Calculated properties

* amorphous WO3 slab model of tungsten native oxide with 4.1 OH/nm² relative to an amorphous SiO2 slab with 4.1 OH/nm², initial uptake of MoOF4 with no inhibitor, precursor at 10 Pa: transition-state theory on HSE06-D3(BJ)//r2SCAN+rVV10 (no better than guessing on published processes) (remark: r2SCAN+rVV10 missed its lab check on sticking probabilities; first steps on ideal surfaces, not a film's selectivity; one patch of a glass that a learned potential made; the slab has a lower form; this approach missed its lab check on selectivity; uptake on oxidised W may be too high) log10 of the uptake rate on oxidised W over that on SiO2 at 250 °C -0.1, log10 of the uptake rate on oxidised W over that on SiO2 at 400 °C 0.2, log10 of the uptake rate on oxidised W over that on SiO2 at 550 °C 0.4